Calculated properties

Compound, Space group, Case, Functional, Remark, Result
(11-20) TiMoC surface, "P3m1, trigonal", 7.5-Å-thick slab, PBE, -, DOS within ~0.2 eV of EF 0.762 states/eV per atom
(010) ordered Ga0.5Al0.5Sb surface, "Cm, monoclinic", 11.0-Å-thick slab, PBE, -, DOS within ~0.2 eV of EF 0.282 states/eV per atom
Ta2PdS6, "C2/m, monoclinic", "2D slab, 1 monolayer", PBE, -, DOS within ~0.2 eV of EF 0.150 states/eV per atom
(110) full-Heusler MnCo2Sb surface, -, 6.3-Å-thick slab, PBEsol, -, DOS within ~0.2 eV of EF 0.747 states/eV per atom; near-EF spin polarization 28.63 %; largest on-site spin moment 3.571 Bohr magnetons
Co2AlSi2, P-3m1, "(0001) surface, 13.9 Å film", PBEsol, -, DOS within ~0.2 eV of EF 0.279 states/eV per atom
1T-TiSe2, -, -, SCAN, -, DOS within ~0.2 eV of EF 0.225 states/eV per atom; mean magnitude of the group velocity on the Fermi surface 3.228 10⁵ m/s
Pd5PtGe3, "Amm2, orthorhombic", -, PBE, -, DOS within ~0.2 eV of EF 0.236 states/eV per atom
(11-20) YInP2 surface, "R-3m, rhombohedral", 6.0-Å-thick slab, PBE, -, DOS within ~0.2 eV of EF 0.640 states/eV per atom
(001) body-centered tetragonal In surface, -, 6.9-Å-thick slab, PBE, -, DOS within ~0.2 eV of EF 0.584 states/eV per atom
(111) L12 VPt3 surface, -, 13.6-Å-thick slab, r2SCAN, -, DOS within ~0.2 eV of EF 0.995 states/eV per atom; near-EF spin polarization 46.35 %; largest on-site spin moment 1.837 Bohr magnetons
MnP-type PtGe, Pnma, "(010) surface, 7.4 Å film", PBEsol, -, DOS within ~0.2 eV of EF 0.425 states/eV per atom
(001) B1 ZrC surface, -, 7.1-Å-thick slab, LDA, -, DOS within ~0.2 eV of EF 0.189 states/eV per atom
HfTa2C3, -, "film, in (001) orientation,, parent-cubic {110} orientation, thickness of about 10 Å, with replacement of the outermost tantalum by aluminum", PBEsol, -, DOS within ~0.2 eV of EF 0.523 states/eV per atom
W4Re, "R-3m, rhombohedral", -, LDA, -, DOS within ~0.2 eV of EF 0.661 states/eV per atom
(010) Ti2HfCN2 surface, "Imm2, orthorhombic", 8.7-Å-thick slab, optB86b-vdW, -, DOS within ~0.2 eV of EF 0.290 states/eV per atom
(100) MgAg3 surface, "I4/mmm, tetragonal", 8.1-Å-thick slab, PBE, doubtful, DOS within ~0.2 eV of EF 0.311 states/eV per atom
(010) ordered W0.2Mo0.8 surface, "Fmmm, orthorhombic", 8.9-Å-thick slab, PBEsol, -, DOS within ~0.2 eV of EF 0.915 states/eV per atom
(001) Nb4N5 surface, "I4/m, tetragonal", 6.4-Å-thick slab, rev-vdW-DF2, -, DOS within ~0.2 eV of EF 0.366 states/eV per atom
TaNbWC3, "I4mm, tetragonal", -, PBE, -, DOS within ~0.2 eV of EF 0.376 states/eV per atom
(100) orthorhombic TiNiSi surface, -, 12.3-Å-thick slab, PBEsol, -, DOS within ~0.2 eV of EF 0.597 states/eV per atom
(010) ordered Zr0.5Ti0.5Si surface, "P21/m, monoclinic", 7.3-Å-thick slab, LDA, -, DOS within ~0.2 eV of EF 0.600 states/eV per atom
HfSiO, "P4/nmm, tetragonal", -, PBE, doubtful, DOS within ~0.2 eV of EF 0.137 states/eV per atom
(100) CoFe surface, "Cmmm, orthorhombic", 7.0-Å-thick slab, LDA, -, DOS within ~0.2 eV of EF 1.092 states/eV per atom; near-EF spin polarization -69.75 %; largest on-site spin moment 3.067 Bohr magnetons
TaSi2, -, "film, in (0001) orientation,, thickness: approx. 9 Å", PW91, -, DOS within ~0.2 eV of EF 0.770 states/eV per atom
beta-tin Si, I41/amd, "(110) surface, 11.9 Å film", PBE, "doubtful: the k-mesh, or the interpolation on it, may be too coarse", DOS within ~0.2 eV of EF 0.427 states/eV per atom
(100) MnP-type CrP surface, "Pnma, orthorhombic", 5.3-Å-thick slab, r2SCAN, doubtful, DOS within ~0.2 eV of EF 0.981 states/eV per atom
(001) Fe2As surface, "P4/nmm, tetragonal", 5.8-Å-thick slab, r2SCAN, -, DOS within ~0.2 eV of EF 0.872 states/eV per atom; near-EF spin polarization -44.14 %; largest on-site spin moment 2.734 Bohr magnetons
TiPtSiGe, Pmn21, "(100) surface, 5.4 Å film", PBEsol, -, DOS within ~0.2 eV of EF 0.691 states/eV per atom
(001) FeSi-type RhGe surface, -, 4.9-Å-thick slab, PBE, doubtful, DOS within ~0.2 eV of EF 0.378 states/eV per atom
SnMgTiTe4, "R3m, rhombohedral", "2D slab, 1 monolayer", rVV10, -, DOS within ~0.2 eV of EF 0.530 states/eV per atom; near-EF spin polarization 55.96 %; largest on-site spin moment 0.464 Bohr magnetons
TaC, -, "(001) film, about 11 Å thick, with Hf for the outermost Ta", PBEsol, -, DOS within ~0.2 eV of EF 0.313 states/eV per atom
(001) rock salt ScSb surface, -, 11.8-Å-thick slab, PBEsol, -, DOS within ~0.2 eV of EF 0.186 states/eV per atom